β-Ga2O3, H–Si complex (H(i)–Si(Ga)), charge 0, at a 4-fold site of Ga, C1 symmetry, atom: the defect's H, with 1 Si and 1 Ga as neighbours by DFT (r2SCAN) -> ∠Si–H–Ga 109 °